Simulation summary

When the (112) surface of ZrMnSi (space group Pnma) is calculated with r2SCAN, the surface energy is 2.0 J/m2.